First-principles data

Within HSE06 + one-dimensional multiphonon theory, the vacancy–F complex (Va_Ga–F_O) in β-Ga2O3 (on the Ga site with 4 O neighbours at a mean 1.84 Å and the O site with 3 Ga neighbours at a mean 1.91 Å, net spin 1 μB at charge -1 and 0 μB at charge -2, in a metastable form at charge -2) (remark: such values missed their lab check badly, and real capture can be far faster) is found to have a σn(T = 300 K) for direct multiphonon capture of an electron at a defect of charge -1 of 2.1e-18 cm², a σn(T = 150 K) for direct multiphonon capture of an electron at a defect of charge -1 of 4.3e-19 cm², a σn(T = 450 K) for direct multiphonon capture of an electron at a defect of charge -1 of 5.1e-18 cm², a Cn (300 K, direct multiphonon capture, defect charge q = -1 before capture) of 4.7e-11 cm³/s and a thermal activation energy of σn near 300 K, electron capture at q = -1 of 0.06 eV.